First-principles data

* Pt<sub>2</sub>CsSe<sub>3</sub> (space group R-3m), for T = 300 K: r2SCAN+rVV10 κ<sub>L</sub> along a in a single 100 nm grain 2.5 W/(m K), κ<sub>L</sub> along b in a single 100 nm grain 2.5 W/(m K), grain-interior phonon thermal conductivity parallel to c at 100 nm grain size 0.39 W/(m K)
* Cd<sub>2</sub>HgMgSe<sub>4</sub> (space group I-42m), for T = 300 K: r2SCAN+rVV10 κ<sub>L</sub> along a in a single 100 nm grain 0.95 W/(m K), κ<sub>L</sub> along b in a single 100 nm grain 0.95 W/(m K), grain-interior phonon thermal conductivity parallel to c at 100 nm grain size 0.77 W/(m K)
* GeSi2S6 (space group C2/c), at 600 K: r2SCAN κ<sub>L</sub> along a in a single 100 nm grain 1.4 W/(m K), κ<sub>L</sub> along b in a single 100 nm grain 1.2 W/(m K), grain-interior phonon thermal conductivity parallel to c at 100 nm grain size 1.1 W/(m K)
* AgRb<sub>2</sub>Sb (space group Cmcm), for T = 300 K: r2SCAN+rVV10 κ<sub>L</sub> along a in a single 100 nm grain 0.75 W/(m K), κ<sub>L</sub> along b in a single 100 nm grain 0.51 W/(m K), grain-interior phonon thermal conductivity parallel to c at 100 nm grain size 0.66 W/(m K)
* V<sub>2</sub>Ga<sub>2</sub>O<sub>7</sub> (space group C2/c), for T = 600 K: r2SCAN+U κ<sub>L</sub> along a in a single 100 nm grain 2.1 W/(m K), κ<sub>L</sub> along b in a single 100 nm grain 1.9 W/(m K), grain-interior phonon thermal conductivity parallel to c at 100 nm grain size 2.1 W/(m K)
* zuktamrurite (FeP<sub>2</sub>), for T = 600 K: r2SCAN κ<sub>L</sub> along a in a single 100 nm grain 23 W/(m K), κ<sub>L</sub> along b in a single 100 nm grain 25 W/(m K), grain-interior phonon thermal conductivity parallel to c at 100 nm grain size 29 W/(m K)
* wadeite-type SnRb<sub>2</sub>Si<sub>3</sub>O<sub>9</sub>, for T = 300 K: r2SCAN κ<sub>L</sub> along a in a single 100 nm grain 1.7 W/(m K), κ<sub>L</sub> along b in a single 100 nm grain 1.7 W/(m K), grain-interior phonon thermal conductivity parallel to c at 100 nm grain size 2.3 W/(m K)
* orthorhombic CaCl<sub>2</sub> (space group Pnnm), for T = 300 K: r2SCAN+rVV10 κ<sub>L</sub> along a in a single 100 nm grain 2.0 W/(m K), κ<sub>L</sub> along b in a single 100 nm grain 2.3 W/(m K), grain-interior phonon thermal conductivity parallel to c at 100 nm grain size 2.4 W/(m K)
* AlPt<sub>2</sub>Zr<sub>2</sub>Sb (space group I-42d), for T = 600 K: r2SCAN κ<sub>L</sub> along a in a single 100 nm grain 3.8 W/(m K), κ<sub>L</sub> along b in a single 100 nm grain 3.8 W/(m K), grain-interior phonon thermal conductivity parallel to c at 100 nm grain size 3.7 W/(m K)
* GaSe<sub>2</sub> (space group P-1), for T = 600 K: r2SCAN+rVV10 κ<sub>L</sub> along a in a single 100 nm grain 2.6 W/(m K), κ<sub>L</sub> along b in a single 100 nm grain 0.39 W/(m K), grain-interior phonon thermal conductivity parallel to c at 100 nm grain size 1.6 W/(m K)
* Lu(SeO3)Cl (space group Pnma), at 600 K: r2SCAN κ<sub>L</sub> along a in a single 100 nm grain 0.62 W/(m K), κ<sub>L</sub> along b in a single 100 nm grain 1.7 W/(m K), grain-interior phonon thermal conductivity parallel to c at 100 nm grain size 1.1 W/(m K)
* NbCoBa<sub>2</sub>O<sub>6</sub> (space group I4/mmm), for T = 300 K: r2SCAN+U κ<sub>L</sub> along a in a single 100 nm grain 3.3 W/(m K), κ<sub>L</sub> along b in a single 100 nm grain 3.3 W/(m K), grain-interior phonon thermal conductivity parallel to c at 100 nm grain size 5.5 W/(m K)
* ScAgSrSe<sub>3</sub> (space group P2<sub>1</sub>/m), for T = 300 K: r2SCAN κ<sub>L</sub> along a in a single 100 nm grain 0.73 W/(m K), κ<sub>L</sub> along b in a single 100 nm grain 1.3 W/(m K), grain-interior phonon thermal conductivity parallel to c at 100 nm grain size 0.66 W/(m K)
* CoCu<sub>4</sub>Ge<sub>2</sub>S<sub>7</sub> (space group C2), for T = 300 K: r2SCAN κ<sub>L</sub> along a in a single 100 nm grain 3.0 W/(m K), κ<sub>L</sub> along b in a single 100 nm grain 3.2 W/(m K), grain-interior phonon thermal conductivity parallel to c at 100 nm grain size 3.1 W/(m K)
* V<sub>4</sub>CrFeO<sub>12</sub> (space group C2), for T = 600 K: r2SCAN+U κ<sub>L</sub> along a in a single 100 nm grain 1.5 W/(m K), κ<sub>L</sub> along b in a single 100 nm grain 1.9 W/(m K), grain-interior phonon thermal conductivity parallel to c at 100 nm grain size 2.3 W/(m K)
* AuAgBaGeSe<sub>4</sub> (space group C2), for T = 300 K: r2SCAN+rVV10 κ<sub>L</sub> along a in a single 100 nm grain 0.59 W/(m K), κ<sub>L</sub> along b in a single 100 nm grain 0.49 W/(m K), grain-interior phonon thermal conductivity parallel to c at 100 nm grain size 0.79 W/(m K)
* ScNa4SbO6 (space group C2, No. 5), temp. 300 K: r2SCAN κ<sub>L</sub> along a in a single 100 nm grain 4.2 W/(m K), κ<sub>L</sub> along b in a single 100 nm grain 3.8 W/(m K), grain-interior phonon thermal conductivity parallel to c at 100 nm grain size 3.1 W/(m K)
* dolomite-type SrSnB<sub>2</sub>O<sub>6</sub> (space group R-3), for T = 300 K: r2SCAN κ<sub>L</sub> along a in a single 100 nm grain 5.8 W/(m K), κ<sub>L</sub> along b in a single 100 nm grain 5.8 W/(m K), grain-interior phonon thermal conductivity parallel to c at 100 nm grain size 3.3 W/(m K)
* InCd<sub>2</sub>CuS<sub>4</sub> (space group I-42m), for T = 300 K: r2SCAN κ<sub>L</sub> along a in a single 100 nm grain 3.4 W/(m K), κ<sub>L</sub> along b in a single 100 nm grain 3.4 W/(m K), grain-interior phonon thermal conductivity parallel to c at 100 nm grain size 3.2 W/(m K)
* Al<sub>2</sub>ZnSiO<sub>6</sub> (space group C2/c), for T = 600 K: r2SCAN κ<sub>L</sub> along a in a single 100 nm grain 3.6 W/(m K), κ<sub>L</sub> along b in a single 100 nm grain 1.6 W/(m K), grain-interior phonon thermal conductivity parallel to c at 100 nm grain size 2.4 W/(m K)
* RhSbS<sub>4</sub> (space group C2/m), for T = 300 K: r2SCAN+rVV10 κ<sub>L</sub> along a in a single 100 nm grain 1.5 W/(m K), κ<sub>L</sub> along b in a single 100 nm grain 20 W/(m K), grain-interior phonon thermal conductivity parallel to c at 100 nm grain size 16 W/(m K)
* Ca<sub>2</sub>Sr<sub>2</sub>As<sub>2</sub>O (space group I4/mmm), for T = 300 K: r2SCAN+rVV10 κ<sub>L</sub> along a in a single 100 nm grain 3.4 W/(m K), κ<sub>L</sub> along b in a single 100 nm grain 3.4 W/(m K), grain-interior phonon thermal conductivity parallel to c at 100 nm grain size 2.1 W/(m K)
* PrPS (space group Pnma), for T = 300 K: r2SCAN κ<sub>L</sub> along a in a single 100 nm grain 4.0 W/(m K), κ<sub>L</sub> along b in a single 100 nm grain 5.6 W/(m K), grain-interior phonon thermal conductivity parallel to c at 100 nm grain size 1.9 W/(m K)
* InZn<sub>2</sub>SbO<sub>6</sub> (space group R3), for T = 300 K: r2SCAN κ<sub>L</sub> along a in a single 100 nm grain 3.5 W/(m K), κ<sub>L</sub> along b in a single 100 nm grain 3.5 W/(m K), grain-interior phonon thermal conductivity parallel to c at 100 nm grain size 3.5 W/(m K)